Formula; Space group; Functional; Remark; Total magnetic moment per atom [μB/atom]
GaBeSiP3; #144; r2SCAN+rVV10; -; 0.00
MnCoIr2; P4/mmm; r2SCAN; the magnetic order is undecided; 0.54
SrAl3B; Amm2; r2SCAN; -; 0.00
AlNbZr; #10; r2SCAN; -; 0.00
Pd3Sb2S6; #164; vdW-DF3-opt2; -; 0.00
vanadium dioxide (VO2); #63; HSE06; -; 0.00
AgScS2; I41md; r2SCAN; -; 0.00
zinc-blende InSb; F-43m; r2SCAN; -; 0.00
InTiF4; Pnma; r2SCAN+U; the magnetic order is undecided; 0.17
bismuth nickelate (BiNiO3); #146; r2SCAN+U; -; 0.00
Bi2AlNd; #63; r2SCAN+rVV10; 4f moments left out; 0.00
TiCaAs2; #129; r2SCAN; -; 0.00
niobium triselenide (NbSe3); #11; r2SCAN+rVV10; -; 0.00
Fe3Nb5; #123; r2SCAN; -; 0.41
Ga2ZnSiS6; #9; r2SCAN+rVV10; -; 0.00
ScCoNiF7; #2; r2SCAN+U; -; 0.05